Computed values

| compound | functional | remark | result |
|---|---|---|---|
| amorphous Hf67Y33 oxynitride with 22% N | r2SCAN+rVV10 | a learned potential made the glass | density 8.147 g/cm3; Young's modulus of elasticity 134 GPa; average cation coordination 6.04; average bond length 2.183 angstrom; ΔE_form -3.29 eV/atom |
| a-Si39Te54Se7 | DFT (r2SCAN) | a learned potential made the glass | static k value 9.18 |
| a-Si0.51Al0.38Sr0.11O0.832N0.578 | r2SCAN with HSE06's shift | a learned potential made the glass | calculated Tauc optical gap 5.09 eV; real part of the refractive index at 633 nm 1.784 |
| a-Ge31S69 | r2SCAN with HSE06's shift | a learned potential made the glass; this method failed a lab check: Tauc gap, between like materials | calculated Tauc optical gap 2.30 eV |
| amorphous Ti72Zr28 oxide | r2SCAN+rVV10 | a learned potential made the glass | density 4.379 g/cm3; Young's modulus of elasticity 126 GPa; average cation coordination 5.93; average bond length 2.004 angstrom; ΔE_form -3.40 eV/atom |
| amorphous As45Ge20Se35 | r2SCAN with HSE06's shift | a learned potential made the glass; this method failed a lab check: Tauc gap, between like materials | calculated Tauc optical gap 1.11 eV |
| a-Sb40Se28S32 | r2SCAN with HSE06's shift | a learned potential made the glass; this method failed a lab check: Tauc gap, between like materials | calculated Tauc optical gap 1.62 eV |
| a-Zr0.56Al0.44O0.817N0.642 | DFT (r2SCAN) | a learned potential made the glass | static k value 23.1 |